r2SCAN predicts that a neutral Nb vacancy (site 2 of 2) in Hf2TaNb3C6 (P-3m1) (48-atom cell) has a mean outward relaxation of the nearest neighbours around the defect of 0.044 Å and a maximum host-atom displacement of 0.081 Å.
PBEsol gives a neutral Al vacancy defect ($\mathrm{Vac_{Al}}$) in YMnAlS$_{4}$ (Imma, orthorhombic) (28-atom supercell) (remark: not the ground state) a mean outward relaxation of the nearest neighbours around the defect of 0.171 Å and a maximum host-atom displacement of 0.241 Å.
r2SCAN predicts that a neutral Sn vacancy defect ($\mathrm{Vac_{Sn}}$) in Ni$_{8}$Sn$_{2}$Sb (Immm, orthorhombic) (33-atom supercell) has a mean outward relaxation of the nearest neighbours around the defect of -0.087 Å and a maximum host-atom displacement of 0.176 Å.
r2SCAN predicts that a neutral In vacancy defect ($\mathrm{Vac_{In}}$) (site 2 of 4) in In$_{2}$AlN$_{3}$ (Cm, monoclinic) (36-atom supercell) has a mean outward relaxation of the nearest neighbours around the defect of 0.193 Å and a maximum host-atom displacement of 0.298 Å.
r2SCAN gives a neutral Ni vacancy defect ($\mathrm{Vac_{Ni}}$) in TiNi$_{2}$Si$_{6}$ (P$\bar{3}$m1, trigonal) (36-atom supercell) a mean outward relaxation of the nearest neighbours around the defect of -0.079 Å and a maximum host-atom displacement of 0.273 Å.
r2SCAN predicts that neutral antisite Al on the Ti sublattice ($\mathrm{Al_{Ti}}$) in TiW$_{2}$Al$_{5}$ (P4/mmm, tetragonal) (32-atom supercell) has a mean outward relaxation of the nearest neighbours around the defect of -0.040 Å and a maximum host-atom displacement of 0.154 Å.
r2SCAN gives a neutral Nb vacancy (site 1 of 2) in Nb3WMo4 (P4/mmm) (32-atom cell) a mean outward relaxation of the nearest neighbours around the defect of -0.022 Å and a maximum host-atom displacement of 0.025 Å.
r2SCAN gives a neutral Ti-on-Rh antisite in BaTiRhP2 (I-4m2) (25-atom cell) a mean outward relaxation of the nearest neighbours around the defect of 0.019 Å and a maximum host-atom displacement of 0.112 Å.
r2SCAN predicts that neutral antisite Se on the Ni sublattice ($\mathrm{Se_{Ni}}$) (4-fold site) in PdNi$_{5}$Se$_{8}$ (I$\bar{4}$m2, tetragonal) (28-atom supercell) has a mean outward relaxation of the nearest neighbours around the defect of 0.247 Å and a maximum host-atom displacement of 0.329 Å.
r2SCAN gives neutral antisite La on the Ba sublattice ($\mathrm{La_{Ba}}$) in BaCa$_{2}$LaNi (P4/mmm, tetragonal) (30-atom supercell) a mean outward relaxation of the nearest neighbours around the defect of -0.079 Å and a maximum host-atom displacement of 0.153 Å.
r2SCAN gives a neutral missing O atom (v_O) (site 1 of 6) in CuMg₂O₆Te (P1, triclinic) (30-atom supercell) a mean outward relaxation of the nearest neighbours around the defect of 0.142 Å and a maximum host-atom displacement of 0.438 Å.
r2SCAN predicts that a neutral Ge vacancy (site 1 of 5) in Sn6Ge5Si (P3m1) (36-atom cell) has a mean outward relaxation of the nearest neighbours around the defect of -0.539 Å and a maximum host-atom displacement of 1.898 Å.